First-principles data

With rev-vdW-DF2, we obtain for trigonal Ti₃S₄Te₂ (P3̄m1, No. 164) a volume of 21.4 Å³ per atom.
With WC, we obtain for trigonal BaSrIn₄O₈ (P3̄1m, No. 162) a hole mass (harmonic mean over directions) of 2.965 m_e.
Calculations on trigonal SbSe (P3̄m1, No. 164) (on the lattice of SbTe) with HSE06 yield a calculated band gap of 0.00 eV.
With PET-OMat-S (machine-learned potential), we obtain for tetragonal Cd₂PbSiAs₄ (I4̄2m, No. 121) a formation energy of -0.03 eV per atom.
Calculations on orthorhombic BaAu₂GeS₂Se₂ (P2₁2₁2, No. 18) with r²SCAN yield a volume of 26.9 Å³ per atom.
Calculations on tetragonal Mg₄CrSTe₄ (I4̄, No. 82) with PET-OMat-S (machine-learned potential) (remark: doubtful: it relaxed to a cell whose proportions differ from the given one's by over 8%) yield a shear modulus (Hill average) of 8.05 GPa, a Young's modulus (Hill average) of 22.55 GPa, an elastic constant C11 of 45.00 GPa, an elastic constant C12 of 33.69 GPa, an elastic constant C13 of 35.70 GPa and an elastic constant C33 of 43.01 GPa.
Calculations on orthorhombic In₂SiO₅ (Pnma, No. 62) with r²SCAN yield a volume of 13.4 Å³ per atom.
With r²SCAN, we obtain for orthorhombic Co₄Pd₃Ni (Immm, No. 71) a volume of 12.5 Å³ per atom.
Calculations on cubic HfTiCl₆ (Fm3̄m, No. 225) with SevenNet-l3i5 (machine-learned potential) yield a formation energy of -1.65 eV per atom.
Calculations on tetragonal GeSiO₄ (P4̄2₁m, No. 113) (+0.8% biaxial strain in the (001) plane) with PBEsol yield a calculated smallest direct gap of 2.741 eV.
With r²SCAN, we obtain for orthorhombic Ag₂InBi₃ (Amm2, No. 38) a longest distance from Bi to its first shell of neighbours of 3.585 Å.
Calculations on trigonal Bi₂CN₂O₂ (P3̄m1, No. 164) (+2.4% biaxial strain in the (10-10) plane) with BEEF-vdW yield a volume of 16.6 Å³ per atom.
Calculations on monoclinic AuPb₄P₂ (C2/m, No. 12) with r²SCAN yield a density of states within about 0.2 eV of the Fermi level of 0.318 states/eV per atom.
With LDA, we obtain for orthorhombic MnFe₃PtCo (Pmm2, No. 25) (on the lattice of MnFe3PtPd) (remark: doubtful) a density of states within about 0.2 eV of the Fermi level of 1.090 states/eV per atom, a spin polarisation near the Fermi level of -7.59 %, a largest spin moment on one atom of 2.468 μB, a magnetocrystalline anisotropy (positive for an easy axis) of 0.007 meV/atom, a magnetocrystalline anisotropy per volume (positive for an easy axis) of 0.094 MJ/m³ and an orbital moment of the most magnetic element of 0.018 μB.
Calculations on hexagonal Y₃Pt₂AuIn₃ (P6̄2m, No. 189) with HSE06 yield a volume of 21.9 Å³ per atom.
Calculations on orthorhombic GeSi₇C₂ (Imm2, No. 44) with r²SCAN yield a density of states within about 0.2 eV of the Fermi level of 0.051 states/eV per atom.
Calculations on cubic TiS₂ (Pa3̄, No. 205) with LDA (VWN) yield a density of states within about 0.4 eV of the Fermi level of 0.692 states/eV per atom.
With SevenNet-l3i5+D3(BJ) (machine-learned potential), we obtain for rhombohedral ZnGa₂GeO₆ (R3, No. 146) (on the lattice of ZnIn2GeO6) an elastic constant C44 of 21.30 GPa, a Poisson's ratio (Hill average) of 0.071, a longitudinal speed of sound in a polycrystal of 3.893 km/s, a transverse speed of sound in a polycrystal of 2.645 km/s and an elastic Debye temperature of 380.8 K.
Calculations on rhombohedral Ca₃V₂O₆ (R3̄c, No. 167) with MACE-MPA-0 (machine-learned potential) yield a volume of 12.3 Å³ per atom.
With r²SCAN, we obtain for rhombohedral In₂Ga₅P₇ (R3m, No. 160) an electron effective mass of 0.19 electron masses.
Calculations on trigonal In₃PAsSb (P3m1, No. 156) with rev-vdW-DF2 yield a calculated band gap of 0.00 eV.
Calculations on monoclinic Li₃NiH₆ (C2/m, No. 12) with PBEsol (remark: doubtful: it relaxed to a cell whose proportions differ from the given one's by over 8%) yield a calculated band gap of 0.00 eV.
Calculations on rhombohedral LaInSe₃ (R3m, No. 160) with PET-OMAD-S+D3(BJ) (machine-learned potential) yield a lowest optical phonon at the zone centre (negative if imaginary) of 30.94 cm⁻¹.
With TASK, we obtain for monoclinic C₃₂H₂₂O₂ (P2₁/c, No. 14) (at 2 GPa) (remark: doubtful) an electron effective mass of 1.89 electron masses.
Calculations on triclinic C₂₀H₁₆Br₂ (P1̄, No. 2) (at 3 GPa) with rVV10 (remark: doubtful) yield a hole mass (harmonic mean over directions) of 2.278 m_e.
With PET-MAD-S 1.6 (machine-learned potential), we obtain for cubic Li₄HF₃ (Pm3̄m, No. 221) a volume of 8.0 Å³ per atom.
With rSCAN, we obtain for tetragonal NbCo₄Ga₃ (I4/mmm, No. 139) a density of states within about 0.2 eV of the Fermi level of 0.296 states/eV per atom, a spin polarisation near the Fermi level of 19.01 % and a largest spin moment on one atom of 0.813 μB.
With r²SCAN+D3(BJ), we obtain for Sc2Si4O11 (P-1) an electron effective mass of 1.61 electron masses.
Calculations on triclinic C₁₂H₁₈Cd₂Cl₄N₆Se₂ (P1̄, No. 2) with r²SCAN+D3(BJ) yield a formation energy of -0.27 eV per atom.
With HSE06, we obtain for monoclinic Al₄PAsSb₂ (Cm, No. 8) (-1.5% uniaxial strain along [001]) a lattice constant a of 13.77 Å, a lattice constant b of 4.167 Å, a lattice constant c of 7.088 Å, a density of 3.795 g/cm³, a mean distance to the nearest neighbour of 2.463 Å and a shortest distance from As to its first shell of neighbours of 2.434 Å.
Calculations on AgAuCu3In (P-3m1) (P-3m1 order with 100% unlike pairs) with r²SCAN yield a calculated band gap of 0.00 eV.
Calculations on trigonal Cs₂Li₄MoO₆ (P3̄m1, No. 164) with HSE06 yield a calculated band gap of 3.82 eV.